1. SiF4 (I-43m): mBEEF computed VBM–CBM gap 8.61 eV
2. K4SeTe (P4/mmm): DD-r2SCANH computed minimum direct energy gap 3.901 eV